We ran PBEsol on AuCs3SSe in R3c, rhombohedral and found that its hole conductivity effective mass (directional harmonic mean) is 1.794 m₀, its arithmetic mean of the Voigt and Reuss shear moduli is 5.37 GPa, its polycrystalline Young's modulus (Hill) is 14.53 GPa, its single-crystal elastic constant C11 is 23.40 GPa and its single-crystal elastic constant C12 is 13.11 GPa.

We ran r2SCAN on HgK2Te in Fm-3m, cubic and found that its hole conductivity effective mass (directional harmonic mean) is 0.556 m₀.

We ran PBEsol on Al6AsN5 in P31m (remark: doubtful) and found that its hole conductivity effective mass (directional harmonic mean) is 1.618 m₀.

We ran PBEsol on Cu2S2Se2SiZn in C2, monoclinic and found that its hole conductivity effective mass (directional harmonic mean) is 0.351 m₀, its arithmetic mean of the Voigt and Reuss shear moduli is 33.54 GPa, its polycrystalline Young's modulus (Hill) is 88.60 GPa, its Voigt-Reuss-Hill Poisson ratio ν_VRH is 0.321 and its longitudinal acoustic velocity (polycrystalline average) is 5.135 km s⁻¹.

When CdMgS4Zn2 in I-42m, tetragonal is calculated with r2SCAN+D3(BJ), the hole conductivity effective mass (directional harmonic mean) is 0.487 m₀.

We ran rev-vdW-DF2 on K2PtSSe in C2/c, monoclinic (remark: doubtful) and found that its hole conductivity effective mass (directional harmonic mean) is 1.570 m₀.

When AlAs4GaIn4P2 in P1, triclinic is calculated with LDA, the hole conductivity effective mass (directional harmonic mean) is 0.102 m₀ and the ΔE_mix vs. R3 Ga5AlP2As4 and R3 In5AlP2As4 is 6.952 meV/atom.

When CdLiPSe4 in I-4, tetragonal is calculated with optB88-vdW, the hole conductivity effective mass (directional harmonic mean) is 0.778 m₀, the arithmetic mean of the Voigt and Reuss shear moduli is 9.41 GPa, the polycrystalline Young's modulus (Hill) is 24.97 GPa, the single-crystal elastic constant C11 is 35.25 GPa and the single-crystal elastic constant C12 is 14.16 GPa.

We ran r2SCAN on Zn2Hg3Te5 in I-4m2 (remark: doubtful: the gap is so narrow that the bands may be inverted) and found that its hole conductivity effective mass (directional harmonic mean) is 0.060 m₀.

When MgAgScTe3 in Cm is calculated with r2SCAN (remark: doubtful), the hole conductivity effective mass (directional harmonic mean) is 0.960 m₀.

We ran PBEsol on AlBInP3 in Cm, monoclinic and found that its hole conductivity effective mass (directional harmonic mean) is 0.275 m₀, its arithmetic mean of the Voigt and Reuss shear moduli is 53.95 GPa, its polycrystalline Young's modulus (Hill) is 136.0 GPa, its Voigt-Reuss-Hill Poisson ratio ν_VRH is 0.260 and its Vickers hardness (empirical model) is 8.147 GPa.

When Ba4Zr3PbO12 in Im-3m is calculated with AM05 (remark: doubtful), the hole conductivity effective mass (directional harmonic mean) is 1.227 m₀.

We ran SCAN+rVV10 on KNaCdTe2 in I-4m2 and found that its hole conductivity effective mass (directional harmonic mean) is 0.500 m₀.

When Bi2Ca2O7 in C2/m, monoclinic is calculated with TASK (remark: doubtful), the hole conductivity effective mass (directional harmonic mean) is 2.714 m₀.

We ran SCAN on BiO6Sr2Ta in Fm-3m, cubic and found that its hole conductivity effective mass (directional harmonic mean) is 0.334 m₀.

We ran PBEsol on BeCdZn2S4 in I-42m and found that its hole conductivity effective mass (directional harmonic mean) is 0.489 m₀, its arithmetic mean of the Voigt and Reuss shear moduli is 34.56 GPa, its polycrystalline Young's modulus (Hill) is 90.34 GPa, its single-crystal elastic constant C11 is 111.2 GPa and its single-crystal elastic constant C12 is 64.62 GPa.